At the SevenNet-l3i5 (machine-learned potential) level, Cu2Mg2Ca3As4 [P-3m1] shows a compression modulus of 58 GPa.